| Crystal | Symmetry | Functional | C11 [GPa] | C12 [GPa] | C13 [GPa] | C22 [GPa] | C23 [GPa] | C33 [GPa] |
|---|---|---|---|---|---|---|---|---|
| monoclinic CCo2GeLa2Sn | Cm | r²SCAN | 102 | 69.1 | 52.5 | 194 | 59.8 | 152 |